First-principles data

| Formula | Symmetry | System | Functional | Remark | Energy of substitution [eV] |
|---|---|---|---|---|---|
| Cu₃In₂GaSe₆ | C2, no. 5 | Cd substituting for Cu (Cd_Cu) (site 2 of 4), 1 out of 6 | HSE06 | doubtful: it includes the strain energy of another functional's geometry | 0.78 |
| TiMnGa₄ | P4/mmm, no. 123 | Nb substituting for Ti (Nb_Ti), 1 out of 4 | PBEsol | - | 0.79 |
| LaCu₂BiO₂Se₂ | P4mm, no. 99 | Sb substituting for Bi (Sb_Bi), 1 out of 4 | r²SCAN+SOC | doubtful: it includes the strain energy of another functional's geometry | -0.15 |
| ZnCrAlS₄ | Imma, no. 74 | Pb substituting for Al (Pb_Al), 1 out of 4 | HSE06 | - | 3.70 |
| Ti5Ge3 | P63/mcm | Cu substituting for Ge, 1 in 12 | rev-vdW-DF2 | doubtful: it includes the strain energy of another functional's geometry | 1.80 |
| PdAuSn | I4mm | Cd substituting for Au, 1 in 9 | PET-OMat-S (machine-learned potential) | - | -0.08 |
| tetradymite-type Bi₂Te₂Se | R3̄m, no. 166 | As substituting for Bi (As_Bi), 1 out of 14 | r²SCAN+D4 | - | 0.85 |
| La₆IrTe₂ | P31m, no. 157 | Cl substituting for Te (Cl_Te), 1 out of 6 | r2SCAN | - | 0.53 |